Simulation summary

r²SCAN ΔSCF on r²SCAN+rVV10 geometries run on bare Cu2O(111), surface Cu atom (bonded to H and O, and to Si of the adsorbate; 0.6 Å below the adsorbate-free surface's top heavy atom) beside reacted SiH4 (split into SiH3 (on Cu and O) and H (on Cu)), coverage 0.81 per nm² (remark: its lab check passed, but had no case like this; another termination may be more stable; the surface is metastable, as it has a lower form; includes a rearrangement of the slab; other products may be lower; less sure for a transition metal in a compound) finished: Cu 2p3/2 core-level shift with respect to the substrate line = 0.71 eV, initial-state contribution to the substrate-referenced copper 2p3/2 binding-energy shift = 0.13 eV, final-state (screening) contribution to the Cu 2p3/2 binding energy shift from the substrate line = 0.58 eV